Computed values

the gas-phase dissociation Li(allyl)⁺ → Li + allyl⁺ was studied in ωB97M-V//ωB97X-D3(BJ) (remark: not checked against measurements), where its D(0 K) equals 3.74 eV.
the gas-phase dissociation MnF⁺ → Mn⁺ + F was studied in ωB97M-V//ωB97X-D3(BJ) (remark: not checked against measurements), where its D(0 K) equals 4.04 eV.
Within ωB97M-V//ωB97X-D3(BJ), the gas-phase dissociation OsOCl4⁻ → OsOCl3⁻ + Cl (remark: not checked against measurements; far from the other functionals) is found to have a D(0 K) of 2.77 eV.
the gas-phase dissociation SnHI3⁻ → SnHI2 + I⁻ was studied in ωB97M-V//ωB97X-D3(BJ) (remark: not checked against measurements), where its D(0 K) equals 1.74 eV.
the gas-phase dissociation Mg(NH2)(NEtMe)⁻ → Mg(NEtMe)⁻ + NH2 was studied in ωB97M-V//ωB97X-D3(BJ) (remark: not checked against measurements), where its D(0 K) equals 2.64 eV.
the gas-phase dissociation C2F5COF⁺ → CF3CF2CO + F⁺ (parent molecule: pentafluoropropionyl fluoride) was studied in ωB97M-V//ωB97X-D3(BJ) (remark: not checked against measurements), where its D(0 K) equals 10.48 eV.
loss of H⁺ from gas-phase TeH(CF$_3$)⁺ leaving neutral Te(CF$_3$) was studied in ωB97M-V//ωB97X-D3(BJ) (remark: not checked against measurements), where its D(0 K) equals 6.95 eV.
the gas-phase dissociation HfCp(OMe)2⁻ → Hf(OMe)2⁻ + Cp was studied in ωB97M-V//ωB97X-D3(BJ) (remark: not checked against measurements; more diffuse functions might bind the anion more; the ion is at best metastable), where its D(0 K) equals 3.97 eV.
Within ωB97M-V//ωB97X-D3(BJ), loss of I⁺ from gas-phase IrI(CO)⁺ leaving neutral Ir(CO) (remark: not checked against measurements; includes a large, rough spin-orbit shift) is found to have a D(0 K) of 3.89 eV.
the gas-phase dissociation Ir(thd)(CO)2⁻ → Ir(CO)2⁻ + thd (thd: 2,2,6,6-tetramethyl-3,5-heptanedionato) was studied in ωB97M-V//ωB97X-D3(BJ) (remark: not checked against measurements), where its D(0 K) equals 3.46 eV.
Within ωB97M-V//ωB97X-D3(BJ), the gas-phase dissociation ReO2Me⁺ → Re(O)Me⁺ + O (remark: not checked against measurements; a ground state's spin is unsure) is found to have a D(0 K) of 6.05 eV.
Within ωB97M-V//ωB97X-D3(BJ), the gas-phase dissociation WClBr4⁻ → WClBr3 + Br⁻ (remark: not checked against measurements; far from the other functionals) is found to have a D(0 K) of 2.32 eV.
Within ωB97M-V//ωB97X-D3(BJ), the gas-phase dissociation SiHMe⁺ → SiMe⁺ + H (remark: not checked against measurements) is found to have a D(0 K) of 1.75 eV.
the MoH$_2$ + F⁺ dissociation channel of the isolated, rearranged MoH$_2$F⁺ ion was studied in ωB97M-V//ωB97X-D3(BJ) (remark: not checked against measurements), where its D(0 K) equals 14.53 eV.
the fragmentation of gaseous N$_2$H⁺ to N$_2$⁺ and a neutral H atom (parent molecule: diazenyl radical) was studied in ωB97M-V//ωB97X-D3(BJ) (remark: not checked against measurements; unsure, as CCSD(T) disagrees), where its D(0 K) equals 7.39 eV.
the gas-phase dissociation RhMeCl2⁻ → RhMeCl + Cl⁻ was studied in ωB97M-V//ωB97X-D3(BJ) (remark: not checked against measurements), where its D(0 K) equals 2.68 eV.
the gas-phase dissociation PMe2(NHMe)⁺ → PMe2⁺ + NHMe was studied in ωB97M-V//ωB97X-D3(BJ) (remark: not checked against measurements), where its D(0 K) equals 3.67 eV.
elimination of a neutral Sn atom from gaseous Sn(NH$_2$)⁻ to form NH$_2$⁻ was studied in ωB97M-V//ωB97X-D3(BJ) (remark: not checked against measurements; an atom's spin-orbit lowering may be too small), where its D(0 K) equals 2.87 eV.
the gas-phase dissociation ReO2(OMe)⁺ → ReO2⁺ + OCH3 was studied in ωB97M-V//ωB97X-D3(BJ) (remark: not checked against measurements; a ground state's spin is unsure), where its D(0 K) equals 5.00 eV.
Within ωB97M-V//ωB97X-D3(BJ), the gas-phase reaction InH$_2$Cl⁻ → InHCl⁻ + H (remark: not checked against measurements) is found to have a D(0 K) of 1.81 eV.
the gas-phase reaction GeBr$_2$I⁻ → GeBr$_2$⁻ + I was studied in ωB97M-V//ωB97X-D3(BJ) (remark: not checked against measurements), where its D(0 K) equals 2.99 eV.
loss of F⁺ from gas-phase SiF$_2$(OH)$_2$⁺ leaving neutral SiF(OH)$_2$ was studied in ωB97M-V//ωB97X-D3(BJ) (remark: not checked against measurements), where its D(0 K) equals 12.53 eV.
the gas-phase dissociation Hf(OiPr)3⁻ → Hf(OiPr)2⁻ + OiPr was studied in ωB97M-V//ωB97X-D3(BJ) (remark: not checked against measurements), where its D(0 K) equals 5.05 eV.
the gas-phase dissociation RuCpH(CO)⁺ → RuCp(CO)⁺ + H was studied in ωB97M-V//ωB97X-D3(BJ) (remark: not checked against measurements), where its D(0 K) equals 2.13 eV.